N₂O (Pnma, no. 62) | CCSD(T) on pairs of molecules (with Hartree-Fock, MP2 and D4 for the rest) | E_latt from CCSD(T): 23.2 kJ/mol